Calculated properties

- [Ni(HO2)(H2O)5]⁺(aq), octahedral, triplet, ligand bound by 1 O, protonated at O; ligand, in any protonation state: peroxide: B3LYP-D4/C-PCM with no outer waters bond length between Ni and the ligand O atom 1.998 Å, length of the shortest Ni–OH₂ bond 2.103 Å, length of the longest nickel–water bond 2.119 Å